A Mg atom (in C5H5Mg; bonded to 5 C, and to 3 O of the surface) of the adsorbed product of the step O-H* + MgCp2 → O-Mg(C5H5)* + CpH on hydroxylated (001) face of anatase-phase TiO2 bearing 4.7 terminal OH groups per square nanometer (adsorbate coverage of 0.78 per nm²) was studied in HSE06 ΔSCF on r2SCAN+rVV10 geometries (remark: not checked against measurements; the real surface's full reconstruction is left out; the product may have lower forms), where its ΔE_B(Mg 2p3/2) relative to Mg bonded to 10 C in gas-phase Cp2Mg equals -1.02 eV.
A Mg atom (in C5H5MgO3; bonded to C, and to 4 O of the surface) of the adsorbed product of the step O-Mg(C5H5)* + O3 → O-Mg(C5H5O3)* (earlier: MgCp2 binds at O-H and loses Cp as CpH) on α-cristobalite SiO2(101) slab with single (Q3) silanols at a coverage of 4.9 nm⁻² (adsorbate coverage of 0.61 per nm²) was studied in HSE06 ΔSCF on r2SCAN+rVV10 geometries (remark: not checked against measurements; the product may have lower forms), where its ΔE_B(Mg 2p3/2) relative to Mg bonded to 10 C in gas-phase Cp2Mg equals -0.65 eV.
Within r2SCAN ΔSCF on r2SCAN+rVV10 geometries, a surface Mg atom (bonded to 5 O, and to Si of the adsorbate; 0.1 Å above the adsorbate-free surface's top heavy atom) beside the adsorbed product of the step Si2Cl6 → SiCl3* + SiCl3* (SiCl3 = trichlorosilyl) on bare MgO(100) (coverage 0.71 per nm²) (remark: its lab check passed, but had no case like this; the product may have lower forms) is found to have a Mg 2p3/2 chemical shift referenced to the substrate's own Mg 2p3/2 line of 0.58 eV, an initial-state component of the Mg 2p3/2 binding energy shift with respect to the substrate line of 0.65 eV and a final-state component of the Mg 2p3/2 CLS (referenced to the substrate line) of -0.07 eV.